DFT results

r2SCAN+rVV10 gives amorphous In$_{0.7}$Hf$_{0.3}$O$_{1.65}$ (remark: a learned potential made the glass) a Cahill-Pohl minimum thermal conductivity at 300 K of 0.84 W/(m K), a Cahill-Pohl minimum thermal conductivity at high temperature of 0.92 W/(m K), a longitudinal speed of sound of 4.60 km/s and a transverse speed of sound of 2.34 km/s.